Calculated properties

GW (G0W0@r2SCAN) predicts that barium fluorotitanate (space group R-3m, No. 166) has a computed E_gap of 8.52 eV.

DFT-r2SCAN predicts that Co5NiAl2 (space group I4/mmm, No. 139) has an average volume per atom of 11.3 Å³ per atom.